Sr2H2ClBr (space group P4mm), +1.6% axial strain in the [100] direction / WC / calculated band gap 3.69 eV
cesium rubidium oxide CsRbO (space group F-43m) / PBE / calculated band gap 1.44 eV